{"formula": "KMnTc2O8", "sg": "P-3m1", "xc": "HSE06", "computed energy gap [eV]": 0.0}
{"formula": "BaMg6Zn6", "sg": "Immm", "xc": "r²SCAN", "remark": "metallic, and in good metals electrons carry most of the heat", "Pugh's ratio B/G": 1.36, "longitudinal wave velocity [km s⁻¹]": 4.76, "transverse wave speed cT [km s⁻¹]": 2.90, "average speed of sound [km s⁻¹]": 3.20, "Debye temp. [K]": 353, "lower limit of lattice thermal conductivity [W m⁻¹ K⁻¹]": 0.81}
{"formula": "C12H12O4", "sg": "P21, monoclinic", "xc": "r2SCAN+rVV10 shifted to the HSE06 gap", "static refractive index n(0)": 1.88, "electronic part of the relative permittivity (εel)": 3.52, "refractive index at a wavelength of 589 nm": 2.00, "Δn(λ → ∞)": 0.557, "birefringence at 589 nm": 0.785, "photon energy at which the direct absorption coefficient reaches 1 μm⁻¹ [eV]": 2.81}
{"formula": "MnAuSe2", "sg": "Ibam, orthorhombic", "xc": "r2SCAN+rVV10", "Drude plasma energy ħΩ_p [eV]": 0.81, "rms Fermi velocity ⟨v_F²⟩^(1/2) [×10⁵ m/s]": 2.84, "ρλ [×10⁻¹⁶ Ω m²]": 229, "minimum plasma frequency [eV]": 0.48, "highest plasma frequency ωp in any direction [eV]": 1.22, "ρ × λ (best axis) [×10⁻¹⁶ Ω m²]": 114}
{"formula": "MoPt12Ga3", "sg": "P4/mmm, tetragonal", "xc": "r²SCAN", "magnetisation μ0M [T]": 0.035, "DOS spin polarization at EF [%]": 6}
{"formula": "ordered Sc3AsTe1.5S0.5", "sg": "C2/m, monoclinic", "xc": "r²SCAN", "mean Bader basin volume V_Bader of Sc [Å³]": 11.8, "mean Bader basin volume V_Bader of As [Å³]": 30.8, "mean Bader basin volume V_Bader of Te [Å³]": 36.6, "mean Bader basin volume V_Bader of S [Å³]": 26.7}
{"formula": "LaZn2Al", "sg": "Cmcm, orthorhombic", "xc": "r²SCAN", "DOS(EF) [per eV per atom]": 0.28}
{"formula": "ordered Ba0.5Sr0.5PdGa", "sg": "P-3m1, trigonal", "xc": "r²SCAN", "imaginary part of the dielectric constant due to interband transitions at 3 eV": 5.7, "imaginary part of the dielectric constant due to interband transitions at 5 eV": 2.6}
{"formula": "BaZnB2O5", "sg": "C2", "xc": "r2SCAN + SOC", "SOC-induced valence-band spin splitting [meV]": 14, "conduction-band spin splitting [meV]": 0.00}
{"formula": "chromium germanium carbide", "sg": "R-3m, rhombohedral", "xc": "r²SCAN", "n(Cr 3d) per atom summed over filled states": 5.0, "Cr 3d-band center vs. EF (occupied states) [eV]": -2.82, "n(Ge 4s) per atom summed over filled states": 1.5, "Ge 4s-band center vs. EF (occupied states) [eV]": -8.90, "n(Ge 4p) per atom summed over filled states": 2.8, "Ge 4p-band center vs. EF (occupied states) [eV]": -3.64}
{"formula": "C10H12ClCuNO4", "sg": "P-1", "xc": "r2SCAN+rVV10", "average volume per atom [Å^3/atom]": 10}
{"formula": "SrTe3S6", "sg": "Cmc21, orthorhombic", "xc": "r2SCAN+rVV10", "slope of Eg versus pressure [meV/GPa]": -66.5, "computed band gap volume deformation potential [eV]": 1.60, "computed change in the smallest direct energy gap per unit volumetric strain [eV]": 1.10, "bulk modulus B [GPa]": 24.1}
{"formula": "ordered ZnTe0.25Se0.75", "sg": "R3m, rhombohedral", "xc": "r2SCAN+rVV10", "Pugh's ratio B/G": 2.22, "longitudinal wave velocity [km s⁻¹]": 4.30, "transverse wave speed cT [km s⁻¹]": 2.28, "average speed of sound [km s⁻¹]": 2.55, "Debye temp. [K]": 264, "lower limit of lattice thermal conductivity [W m⁻¹ K⁻¹]": 0.60}
{"formula": "RaRe2O6", "sg": "Cmmm, orthorhombic", "xc": "HSE06", "computed band gap including spin-orbit coupling [eV]": 0.00}
{"formula": "copper selenate", "sg": "P-1, triclinic", "xc": "r2SCAN+U", "enthalpy of formation [eV per atom]": -0.8, "experiment": "CuSeO4 (phase not stated): formation enthalpy -114.36 kcal/mol (298 K)"}
{"formula": "strontium hydroxide bromide", "sg": "C2/m, monoclinic", "xc": "r²SCAN", "electric field gradient (EFG) Vzz at strontium nuclei [×10²¹ V/m²]": 6.47, "quadrupole asymmetry parameter for strontium": 0.65, "abs(CQ) for Sr [MHz]": 47.7, "maximum strontium nuclear quadrupole resonance (NQR) frequency [MHz]": 7.67, "electric field gradient (EFG) Vzz at oxygen nuclei [×10²¹ V/m²]": 13.1, "quadrupole asymmetry parameter for oxygen": 0.04}